formula & symmetry & method & rigidity modulus [GPa] \\
\hline
cubic Yb$_2$FeH$_6$ & Fm$\bar{3}$m & r²SCAN & 52 \\